First-principles data

* In5Au2Sb7 [#160], on the lattice of In5Ga2Sb7: LAK DOS near EF (about ±0.4 eV) 0.275 states/eV per atom
* AlNbO4 [#115]: GW (G₀W₀@PBEsol) theoretical band-gap energy 3.58 eV
* YCl3, sheet, -1.5% biaxial strain in its plane: LDA (VWN) conduction-band effective mass 1.90 m₀
* ordered W0.25Mo0.75Se2 [#187], on the lattice of WMo3S8: DFT-PBE theoretical band-gap energy 0.55 eV
* AgS [F-43m]: PET-MAD-S 1.6 (machine-learned potential) volume 22.5 Å^3/atom
* K3NaS2O8 [P-3m1], -1.2% biaxial strain in the (10-10) plane: PBE0@PBE theoretical min. direct gap 8.415 eV
* ordered W0.5Mo0.5Te2 [#51]: optB88-vdW (remark: without LO-TO splitting) highest phonon wavenumber at q = 0 (without LO–TO splitting) 270 cm^-1
* WC-type MoP, at 5 GPa: DFT-PBE (V − V0)/V0 -2.189 %
* CdZn5S4Se2 [P3m1], -0.8% uniaxial strain along [1-100]: Stillinger-Weber (force field) volume 21.5 Å^3/atom
* ZrI4 [#215], +2% biaxial strain in the (001) plane: DFT (LDA) E_strain 1.360 meV per atom, average of the two in-plane principal stresses (tension taken as positive) 0.284 GPa
* Ti3Ta5C4 [#156], -2% biaxial strain in the (0001) plane: DFT (r2SCAN) volume 13.1 Å^3/atom
* CrNiAs [#189]: AM05 (remark: doubtful) DOS near EF (about ±0.2 eV) 0.501 states/eV per atom, spin polarization near the Fermi level 47.34 %
* Si3Ge2Sn [#156]: PET-MAD-S 1.6 (machine-learned potential) lowest zone-centre optic mode frequency (negative when imaginary) 37.64 cm^-1
* ordered Zn0.5Cd0.5SnO3 [#8]: DFT-PBE ΔHf -1.42 eV per atom
* InGa4AlN6 [#146]: PET-OMat-S+D3(BJ) (machine-learned potential) (remark: without LO-TO splitting) highest phonon wavenumber at q = 0 (without LO–TO splitting) 704 cm^-1
* Ag2Se [#64], on the lattice of Ag2Te: TPSS DOS near EF (about ±0.2 eV) 0.063 states/eV per atom
* ordered In0.5Ga0.5S [#6]: PBE+D3(BJ) volume 23.7 Å^3/atom
* diopside (CaMgSi2O6), -2% biaxial strain in the (001) plane: DFT (r2SCAN) (remark: doubtful) hole effective mass (harmonic mean over directions) 2.934 m₀
* ordered Ga0.5Al0.5Sb [#156]: PW91 B0 47 GPa
* NaLa4NiO8 [#65]: PBE+U maximum site-projected spin moment 0.990 Bohr magnetons
* delta2-MoN: DFT (r2SCAN) DOS near EF (about ±0.2 eV) 0.453 states/eV per atom, ⟨vF⟩ 7.156 10⁵ m/s
* ordered ZrGe0.5Si0.5O4 [#82], -0.8% uniaxial strain along [100]: HSE06@PBE theoretical band-gap energy 6.02 eV
* ordered W0.5Mo0.5S2, isolated sheet: DFT (LDA) theoretical band-gap energy 1.71 eV
* Rb2CuCl4 [Cmce], +1% biaxial strain in the (001) plane: vdW-DF-cx net spin moment 0.13 μB/atom